At the DFT (r2SCAN) level, NaTbSe4 in P4/nbm shows a mass per unit volume of 5.67 g/cc and an energy relative to competing phases of 39 meV atom⁻¹.